Calculated properties

Q: What does PBEsol give for a neutral Ti vacancy in TiPt2Al in P4/mmm (under -1% of biaxial strain in the (001) plane, 48-atom cell)?
A: The mean outward shift of the defect site's first shell of neighbours is -0.033 Å and the largest shift of a host atom is 0.159 Å.

Q: What does r2SCAN give for a neutral Pt antisite on the Ge site (site 2 of 3) in Ba2Pt3CuGe4 in P-4m2 (30-atom cell)?
A: The mean outward shift of the defect site's first shell of neighbours is 0.109 Å and the largest shift of a host atom is 0.120 Å.

Task: estimate the r2SCAN result for a neutral Ca vacancy (site 2 of 2) in Ca4Mg3H14 in P31m (63-atom cell).
Answer: mean outward shift of the defect site's first shell of neighbours 0.175 Å and largest shift of a host atom 0.321 Å

Q: What does r2SCAN give for a neutral Ni vacancy (site 2 of 2) in Ni3O4 in Cmmm (28-atom cell) (remark: doubtful)?
A: The mean outward shift of the defect site's first shell of neighbours is 0.101 Å and the largest shift of a host atom is 0.130 Å.

Task: estimate the r2SCAN+D3(BJ) result for a neutral Sb vacancy (site 1 of 4) in Sb8Se3 in C2/m (44-atom cell).
Answer: mean outward shift of the defect site's first shell of neighbours -0.066 Å and largest shift of a host atom 0.541 Å

Task: estimate the r2SCAN result for a neutral Ga vacancy (next to 2 As, 1 P and 1 Sb) in ordered GaP0.25As0.5Sb0.25 in Amm2 (32-atom cell).
Answer: mean outward shift of the defect site's first shell of neighbours -0.239 Å and largest shift of a host atom 0.698 Å

Task: estimate the r2SCAN result for a neutral Co vacancy (14-fold site) in Fe3Co4 in I4/mmm (35-atom cell).
Answer: mean outward shift of the defect site's first shell of neighbours -0.026 Å and largest shift of a host atom 0.062 Å

Q: What does r2SCAN give for a neutral Pd vacancy (site 2 of 5) in ScPd14Au in P4/mmm (32-atom cell)?
A: The mean outward shift of the defect site's first shell of neighbours is -0.033 Å and the largest shift of a host atom is 0.050 Å.

Q: What does PBEsol give for a neutral Fe antisite on the Ge site in Fe6CoGe in P4/mmm (32-atom cell)?
A: The mean outward shift of the defect site's first shell of neighbours is -0.034 Å and the largest shift of a host atom is 0.034 Å.

Q: What does r2SCAN give for a neutral Co vacancy (site 6 of 6) in Co3Cu2 in Cm (30-atom cell)?
A: The mean outward shift of the defect site's first shell of neighbours is -0.015 Å and the largest shift of a host atom is 0.061 Å.

Task: estimate the r2SCAN result for a neutral As antisite on the Au site in LaAuAs in P3m1 (27-atom cell).
Answer: mean outward shift of the defect site's first shell of neighbours 0.162 Å

Task: estimate the r2SCAN result for a neutral Ga vacancy (7-fold site) in Y3Cu2Ga7 in C2/m (36-atom cell).
Answer: mean outward shift of the defect site's first shell of neighbours -0.107 Å and largest shift of a host atom 0.172 Å

Q: What does HSE06 give for a neutral Te antisite on the Se site (site 3 of 3) in Pb7S3Se3Te in P1 (28-atom cell)?
A: The mean outward shift of the defect site's first shell of neighbours is 0.093 Å and the largest shift of a host atom is 0.100 Å.

Q: What does r2SCAN give for a neutral C-on-Si antisite in Sc3SiC in Pm-3m (35-atom cell)?
A: The mean outward shift of the defect site's first shell of neighbours is -0.022 Å and the largest shift of a host atom is 0.470 Å.

Q: What does r2SCAN give for a neutral La vacancy in MgLaCu2Ga2 in C2/m (24-atom cell)?
A: The mean outward shift of the defect site's first shell of neighbours is 0.019 Å and the largest shift of a host atom is 0.137 Å.

Task: estimate the PBEsol result for a neutral Al vacancy (next to 6 Al, 3 Ga and 3 Zn) in Zn2Ga2Al3 in P-1 (28-atom cell).
Answer: mean outward shift of the defect site's first shell of neighbours -0.069 Å and largest shift of a host atom 0.144 Å

Q: What does r2SCAN give for a neutral In vacancy (site 3 of 3) in LaRh6In5 in Cmmm (36-atom cell)?
A: The mean outward shift of the defect site's first shell of neighbours is 0.044 Å and the largest shift of a host atom is 0.127 Å.

Q: What does r2SCAN give for a neutral In vacancy (site 7 of 7) in ordered In0.875Ga0.125P0.75As0.25 in Pm (32-atom cell)?
A: The mean outward shift of the defect site's first shell of neighbours is -0.189 Å and the largest shift of a host atom is 0.292 Å.

Task: estimate the r2SCAN+D3(BJ) result for a neutral Se vacancy (site 7 of 9) in Pt5SSe9 in P3m1 (45-atom cell).
Answer: mean outward shift of the defect site's first shell of neighbours 0.010 Å and largest shift of a host atom 0.135 Å

Task: estimate the r2SCAN result for a neutral In antisite on the Pd site in HfPd4In3 in I4/mmm (32-atom cell).
Answer: mean outward shift of the defect site's first shell of neighbours 0.052 Å and largest shift of a host atom 0.166 Å

Task: estimate the r2SCAN result for a neutral Ni vacancy (site 2 of 4) in RhCoNi4Al6 in Pmm2 (24-atom cell).
Answer: mean outward shift of the defect site's first shell of neighbours -0.059 Å and largest shift of a host atom 0.085 Å

Q: What does r2SCAN give for a neutral Pd antisite on the Te site (5-fold site) in LaPd6Te2 in Cm (36-atom cell)?
A: The mean outward shift of the defect site's first shell of neighbours is -0.001 Å and the largest shift of a host atom is 0.130 Å.

Task: estimate the r2SCAN result for a neutral In antisite on the Au site in Ba2AuInO4 in P4/mmm (32-atom cell).
Answer: mean outward shift of the defect site's first shell of neighbours 0.116 Å and largest shift of a host atom 0.116 Å

Q: What does r2SCAN give for a neutral S vacancy in Y2SiS in I4_1/amd (32-atom cell)?
A: The mean outward shift of the defect site's first shell of neighbours is 0.043 Å and the largest shift of a host atom is 0.049 Å.